{"formula": "clean strained-Si (001) surface (2×1, −1.5% in-plane strain)", "case": "reaction SiH2Cl2(g) → SiH2Cl* + Cl* (dissociative adsorption; the two halves go to the two atoms of one dimer) at whichever two nearby dimer atoms give the lowest path (bare Si and bare Si), in-plane supercell area 2.29 nm²", "xc": "transition-state theory on HSE06-D3(BJ)//r²SCAN+rVV10", "remark": "r2SCAN+rVV10 missed its lab check on barriers", "log10 of the reaction rate per free site in s⁻¹ from the gas at 1 Torr and 400 °C": 4.3, "log10 of the reaction rate per free site in s⁻¹ from the gas at 1 Torr and 600 °C": 3.6, "log10 of the reaction rate per free site in s⁻¹ from the gas at 1 Torr and 800 °C": 3.2, "log10 of the reaction rate per free site in s⁻¹ from the gas at 1 Torr and 1000 °C": 3.0, "log10 of the rate constant in s⁻¹ from the adsorbed state at 400 °C": 11.3, "log10 of the rate constant in s⁻¹ from the adsorbed state at 600 °C": 11.4}